BaAg2Ga5 (Immm, No. 71) by r2SCAN meta-GGA => plasma energy ħω_p 5.16 eV, root-mean-square Fermi velocity 7.85 ×10⁵ m/s, resistivity–mean free path product (ρλ) 15.3 ×10⁻¹⁶ Ω m², smallest intraband plasma frequency 4.74 eV, largest principal plasma frequency 5.64 eV, product of bulk resistivity and mean free path (ρ_0λ) along the optimal axis 13.1 ×10⁻¹⁶ Ω m²
Ta3Mn2Ru (P4/mmm, No. 123) by r2SCAN meta-GGA => plasma energy ħω_p 3.97 eV, root-mean-square Fermi velocity 5.06 ×10⁵ m/s, resistivity–mean free path product (ρλ) 16.9 ×10⁻¹⁶ Ω m², smallest intraband plasma frequency 3.19 eV, largest principal plasma frequency 4.31 eV, product of bulk resistivity and mean free path (ρ_0λ) along the optimal axis 14.7 ×10⁻¹⁶ Ω m²
TiTa4W5 (P4/mmm, No. 123) by r2SCAN meta-GGA => plasma energy ħω_p 6.90 eV, root-mean-square Fermi velocity 5.62 ×10⁵ m/s, resistivity–mean free path product (ρλ) 6.39 ×10⁻¹⁶ Ω m², smallest intraband plasma frequency 5.93 eV, largest principal plasma frequency 7.34 eV, product of bulk resistivity and mean free path (ρ_0λ) along the optimal axis 5.56 ×10⁻¹⁶ Ω m²
Sc2Zn3Al (P6_3/mmc, No. 194) by r2SCAN meta-GGA => plasma energy ħω_p 3.76 eV, root-mean-square Fermi velocity 3.67 ×10⁵ m/s, resistivity–mean free path product (ρλ) 13.9 ×10⁻¹⁶ Ω m², smallest intraband plasma frequency 3.09 eV, largest principal plasma frequency 4.05 eV, product of bulk resistivity and mean free path (ρ_0λ) along the optimal axis 12.5 ×10⁻¹⁶ Ω m²
ScNiRuZn (F-43m, No. 216) by r2SCAN meta-GGA => plasma energy ħω_p 5.05 eV, root-mean-square Fermi velocity 4.65 ×10⁵ m/s, resistivity–mean free path product (ρλ) 9.22 ×10⁻¹⁶ Ω m²
Co4NiIr3 (C2/m) by r2SCAN meta-GGA => plasma energy ħω_p 5.11 eV, root-mean-square Fermi velocity 3.83 ×10⁵ m/s, resistivity–mean free path product (ρλ) 8.64 ×10⁻¹⁶ Ω m², smallest intraband plasma frequency 4.70 eV, largest principal plasma frequency 5.76 eV, product of bulk resistivity and mean free path (ρ_0λ) along the optimal axis 6.88 ×10⁻¹⁶ Ω m²
Sr6PtAu5 (Cmmm, No. 65) by r2SCAN meta-GGA => plasma energy ħω_p 5.39 eV, root-mean-square Fermi velocity 6.88 ×10⁵ m/s, resistivity–mean free path product (ρλ) 12.4 ×10⁻¹⁶ Ω m², smallest intraband plasma frequency 5.30 eV, largest principal plasma frequency 5.51 eV, product of bulk resistivity and mean free path (ρ_0λ) along the optimal axis 11.9 ×10⁻¹⁶ Ω m²
PdPb2 (I4/mcm, No. 140) by r2SCAN meta-GGA => plasma energy ħω_p 5.61 eV, root-mean-square Fermi velocity 7.73 ×10⁵ m/s, resistivity–mean free path product (ρλ) 12.8 ×10⁻¹⁶ Ω m², smallest intraband plasma frequency 5.41 eV, largest principal plasma frequency 5.70 eV, product of bulk resistivity and mean free path (ρ_0λ) along the optimal axis 12.3 ×10⁻¹⁶ Ω m²
YCu3Ga2 (P63/mmc) by r2SCAN meta-GGA => plasma energy ħω_p 5.25 eV, root-mean-square Fermi velocity 6.46 ×10⁵ m/s, resistivity–mean free path product (ρλ) 12.3 ×10⁻¹⁶ Ω m², smallest intraband plasma frequency 3.78 eV, largest principal plasma frequency 5.85 eV, product of bulk resistivity and mean free path (ρ_0λ) along the optimal axis 10.2 ×10⁻¹⁶ Ω m²
Cu7Ag (P4/mmm, No. 123) by r2SCAN meta-GGA => plasma energy ħω_p 8.50 eV, root-mean-square Fermi velocity 10.8 ×10⁵ m/s, resistivity–mean free path product (ρλ) 7.61 ×10⁻¹⁶ Ω m², smallest intraband plasma frequency 8.39 eV, largest principal plasma frequency 8.55 eV, product of bulk resistivity and mean free path (ρ_0λ) along the optimal axis 7.52 ×10⁻¹⁶ Ω m²
SrAg2In2 (Pnma, No. 62) by r2SCAN meta-GGA => plasma energy ħω_p 3.71 eV, root-mean-square Fermi velocity 5.18 ×10⁵ m/s, resistivity–mean free path product (ρλ) 20.5 ×10⁻¹⁶ Ω m², smallest intraband plasma frequency 2.94 eV, largest principal plasma frequency 4.53 eV, product of bulk resistivity and mean free path (ρ_0λ) along the optimal axis 14.3 ×10⁻¹⁶ Ω m²
SrLa2Sn2 (P4/mbm, No. 127) by r2SCAN meta-GGA => plasma energy ħω_p 1.76 eV, root-mean-square Fermi velocity 3.06 ×10⁵ m/s, resistivity–mean free path product (ρλ) 49.5 ×10⁻¹⁶ Ω m², smallest intraband plasma frequency 1.63 eV, largest principal plasma frequency 1.82 eV, product of bulk resistivity and mean free path (ρ_0λ) along the optimal axis 47.7 ×10⁻¹⁶ Ω m²